{"formula": "CaCrMnP2", "sg": "I-4m2, #119", "case": "(100) plane strained biaxially by -1.5%", "xc": "DFT-r2SCAN", "remark": "doubtful", "lowest zone-centre optic mode frequency (negative when imaginary) [cm^-1]": 152.1}
{"formula": "V2Pt", "sg": "Fmmm, #69", "xc": "HISS", "lowest zone-centre optic mode frequency (negative when imaginary) [cm^-1]": 126.6}
{"formula": "V4CN", "sg": "C2/m, #12", "xc": "MS-PBEl", "remark": "doubtful: it includes the strain energy of another functional's geometry", "formation energy per atom [eV atom⁻¹]": -0.7}
{"formula": "PbGe2Te3", "sg": "Cm", "case": "-2% biaxial strain in the (001) plane", "xc": "DFT-PBEsol", "V/N [A^3/atom]": 28}
{"formula": "V3Al", "sg": "P4/mmm, #123", "case": "(100) plane strained biaxially by -0.8%", "xc": "DFT-PBEsol", "remark": "without LO-TO splitting", "highest-frequency Γ mode without LO–TO splitting [cm^-1]": 337}
{"formula": "CuAgGeS2Te", "sg": "Cm", "case": "-1.5% biaxial strain in the (010) plane", "xc": "DFT-r2SCAN", "unit-cell parameter a [Å]": 12.79, "unit-cell parameter b [Å]": 4.065, "lattice parameter c [Å]": 5.750, "density [g/cc]": 5.355, "mean nearest-neighbour distance [Å]": 2.346, "minimum distance from Ge to its nearest neighbors [Å]": 2.201}
{"formula": "bct Si", "sg": "I4/mmm, #139", "case": "+0.75% strain applied along the [001] axis", "xc": "DFT-HSE06", "calculated bandgap [eV]": 0.8, "experiment": "unstrained Si (Fd-3m): band gap 1.09 eV (300 K, thermal gap)"}
{"formula": "Pd2Sn3", "sg": "P-3m1", "case": "on the lattice of Pd2Ga3", "xc": "DFT-r2SCAN", "remark": "without LO-TO splitting", "highest-frequency Γ mode without LO–TO splitting [cm^-1]": 272}
{"formula": "ordered Sn0.4Si0.5Ge0.1", "sg": "Imm2, #44", "xc": "SevenNet-l3i5 (machine-learned potential)", "polycrystalline longitudinal sound velocity [km s⁻¹]": 4.643, "aggregate shear-wave velocity V_S [km s⁻¹]": 2.435, "θ_D from elastic constants [K]": 272.8}
{"formula": "TiNbNi2Zn2", "sg": "P-3m1, #164", "case": "+2% strain applied along the [1-100] axis", "xc": "DFT-r2SCAN", "lowest zone-centre optic mode frequency (negative when imaginary) [cm^-1]": 102.8}
{"formula": "HfZrP2S2", "sg": "Imm2, #44", "case": "same cell size and shape as HfZrAs2S2", "xc": "PET-MAD-S 1.6 (machine-learned potential)", "lowest zone-centre optic mode frequency (negative when imaginary) [cm^-1]": 99.98}
{"formula": "LiCa2BiO", "sg": "P4/mmm", "xc": "DFT-PBEsol", "remark": "doubtful: the gap is so narrow that the bands may be inverted", "m_e* [m₀]": 0.08}